Computed values

With RPBE//r2SCAN+rVV10, we obtain for the reaction GeH4(g) + H* → GeH3* + H2(g) (exchange with a surface group; the two bonds swap partners) at a surface Si atom on biaxially strained H-covered Si(001)-(2×1), ε = −3.0% (A = 2.22 nm² per surface cell) (remark: not checked against measurements) a pre-reaction adsorption energy, negative when bound of 0.17 eV, a reaction energy from separated reactants to separated products of -0.05 eV, an energy of reaction from isolated reactants to adsorbed products, before any product desorbs of -0.02 eV and a ΔE_des of the gaseous product of -0.03 eV.
With LAK + Boltzmann transport with a constant relaxation time, we obtain for Hf3Si2 (P4/mbm, No. 127) (geometry optimized at the r²SCAN level) (remark: the same calculation in r2SCAN missed its lab check on Hall coefficients for a constant mean free path; a component's sign depends on the scattering that is assumed) a 295 K ordinary Hall coeff. (low field, B along a, − for electrons, + for holes) of -1.25 ×10⁻¹⁰ m³/C, a low-field ordinary Hall coefficient R_H at 295 K for B ∥ c of 3.80 ×10⁻¹⁰ m³/C and an ordinary ⟨R_H⟩ (295 K, B → 0, orientation average) of 0.430 ×10⁻¹⁰ m³/C.
With LAK on r2SCAN geometries, we obtain for an In atom (bonded to 5 O; 3.14 Å from the defect) at an O vacancy holding one H (charge +1; as H on metal; the missing O was bonded to 2 In and 2 Zn; nearest metals Zn at 1.8 Å, In at 2.1 Å, In at 2.3 Å, Zn at 2.5 Å and In at 3.1 Å) in amorphous In-Ga-Zn-O (In:Ga:Zn = 1:1:2) (remark: such values missed their lab check, which had only other elements; a learned potential made the glass) a quadrupole coupling constant C_Q of ¹¹⁵In of -186 MHz.
Calculations on a surface Hf atom (bonded to 5 O and N, and to O of the adsorbate; 1.2 Å below the adsorbate-free surface's top heavy atom) beside the adsorbed product of the step N-H* + MoO2Cl2 → N-MoO2Cl* + HCl on aminated monoclinic HfO2(001) slab with 3.8 NH2 and 3.8 OH per nm², both in bridge sites (areal coverage of 0.95 per square nanometer) with r2SCAN ΔSCF on r2SCAN+rVV10 geometries (remark: its lab check passed, but had no case like this; the surface is metastable, as it has a lower form; its calibration, in a metal, may not carry over; the product may have lower forms; less sure for a transition metal in a compound) yield a Hf 4f7/2 core-electron binding energy (CEBE) from the adsorbate-free substrate's vacuum level on a scale anchored to one measured line of 20.50 eV.
Calculations on a free-standing (100) slab of monoclinic (P21/c) ZrO2 with 6 cation layers (double-sided HCl adsorption, 2 per side per 28 Å² cell) with r2SCAN+rVV10 (remark: not checked against measurements) yield a mean effective coordination number CN_eff for cation plane 1 from the top surface and its counterpart from the bottom surface of 6.65, a mean effective coordination number CN_eff for cation plane 2 from the top surface and its counterpart from the bottom surface of 6.8 and a mean effective coordination number CN_eff for cation plane 3 from the top surface and its counterpart from the bottom surface of 6.7.
With PBEsol on HSE06 geometries, we obtain for Al on Si's site next to interstitial H in 4H-SiC (P63mc) (4H polytype, charge -1, spin 1/2, on the quasi-cubic site of Si, about Cs symmetry) (remark: this charge is never the stable one) a total aluminum spin population of 0.01 electrons, a total carbon spin population of 0.37 electrons, a total hydrogen spin population of 0.42 electrons and a total silicon spin population of 0.21 electrons.
Calculations on the protonolysis reaction SiBr4(g) + HCOOH(g) → SiBr3OCHO(g) + HBr(g) with ωB97X-D3(BJ) yield a newly formed Si–O bond distance in product 1 of 1.66 Å, a Si–O Mayer bond order in the first product (new bond) of 1.17, a partial atomic charge (Hirshfeld) on Si in product 1 of 0.34 e, a r_H–Br (new bond in product 2) of 1.42 Å and a Mayer bond order of the new H-Br bond in the second product of 0.99.
Calculations on an isolated slab with 8 metal-atom layers built from bulk ferroelectric Pca21 Hf0.5Zr0.5O2 in the (110) orientation (polar c axis, alternating Hf/Zr planes, 1 × (O → 2 Cl) per 37 Å² surface cell on each side) with r2SCAN+rVV10 (remark: not checked against measurements) yield a ratio of mid-film to bulk polar displacement along the bulk polar direction of 88 %, a magnitude of the in-plane cation–anion polar displacement at the film center of 0.254 Å and a magnitude of the out-of-plane cation–anion polar displacement at the film center of 0.000 Å.
Calculations on a surface N atom (bonded to H and Si, and to Ir of the adsorbate; accepting an H bond from N; 0.2 Å above the adsorbate-free surface's top heavy atom) beside the adsorbed product of the step N-H* + Ir(acac)3 → N-Ir(acac)2* + Hacac on (0001) surface of β-Si3N4 with NH2 and NH coverages of 6.0 and 6.0 nm⁻² (areal coverage of 0.67 per square nanometer) with HSE06 ΔSCF on r2SCAN+rVV10 geometries (remark: its lab check passed, but had no case like this; the product may have lower forms) yield a N 1s core-electron binding energy (CEBE) from the adsorbate-free substrate's vacuum level on a scale anchored to one measured line of 400.24 eV and an E_B(N 1s) − E_B(substrate N 1s) of -0.19 eV.
With r2SCAN ΔSCF on r2SCAN+rVV10 geometries, we obtain for amorphous Al2O3 with 7.2 F per nm² (remark: its lab check passed, but had no case like this; one small patch, and a learned potential made the glass; the surface is metastable, as it has a lower form) an oxygen 1s ionisation energy (interior line, approx. 5 Å below the surface, relative to vacuum, calibrated against a single measured line) of 537.72 eV.
With r2SCAN on r2SCAN+rVV10 geometries, we obtain for a vacancy on the O sublattice at the 180° ferroelectric domain wall on (010) in polar orthorhombic (Pca2₁) Hf0.5Zr0.5O2 (with the tetragonal pattern kept and the polar layers in register, cations ordered in planes that alternate along c, at +1% biaxial strain across the polar axis, charge 0, defect at (0.25, 0.75, 0.25) of the non-polar parent's cell, 3-fold O site, one defect per 53 Å² of wall, wall moving with oxygen staying in its cation tetrahedron) (remark: not checked against measurements) a migration barrier for the domain-wall step through the defect, easier direction of 0.065 eV, a migration barrier for the domain-wall step through the defect, harder direction of 0.066 eV, a maximum cumulative energy rise as the domain wall passes the defect, easier direction of 0.271 eV, an overall energy barrier for the domain wall to pass the defect, harder direction of 0.291 eV and a domain-wall motion barrier without the defect, for the same wall area of 0.203 eV.
Calculations on V_O + N near the interface of a-Al2O3 on bixbyite In2O3(001) (in the amorphous Al2O3, 5.2 Å away from interface 1) with HISS (remark: one site in one model; not checked against measurements) yield a nitrogen binding energy (positive when bound, relative to the free atom) for a charge-conserving reaction at q = 0 of 6.77 eV.
Calculations on an O atom (bonded to 3 In and 1 Ga at 1.87 to 2.22 Å) in amorphous In-Ga-Zn-O (In:Ga:Zn = 3:1:1) (no defects, quench #3) with r2SCAN with semicore states (remark: such values missed their lab check; a learned potential made the glass; the sign means little, as η is near 1) yield a ¹⁷O C_Q of 2.30 MHz.
Calculations on atomic carbon adsorbed on iridium (111) with CH preadsorbed at 3.9 per nm² (in-plane cell area 1.03 nm²) with optB88-vdW//rev-vdW-DF2 (remark: the same calculation in rev-vdW-DF2 missed its lab check on clean surfaces) yield a formation energy ΔE_f with respect to gaseous CH4 and H2 of 1.80 eV and a shift in adsorption energy vs. the clean surface (positive if weaker) of 0.34 eV.
With r2SCAN meta-GGA, we obtain for an O atom (bonded to 1 In and 3 Zn; 3.64 Å from the defect) at an O vacancy (charge +2; the missing O was bonded to 3 In; nearest metals In at 2.1 Å, In at 2.3 Å, In at 2.9 Å, Zn at 2.9 Å and Zn at 3.1 Å) in amorphous oxide of In and Zn in the atomic ratio 1:5 (remark: such values missed their lab check; a learned potential made the glass; includes a lasting rearrangement of the glass) a ¹⁷O C_Q of -1.86 MHz and an EFG asymmetry parameter η of 0.56.
With rev-vdW-DF2, we obtain for an ordered monolayer of the sulfonic acid C8H18O3S (R-SO3H → RSO3* + ½ H2, R = octyl) on clean Mo(110) (coverage 3.58 molecules nm⁻², 1 per surface cell) a total number of gauche linkages in the tails of 0 per cell, a mean count of surface attachment bonds of 3 per molecule and an average adsorbate–substrate bond length d(O–Mo) of 2.26 Å.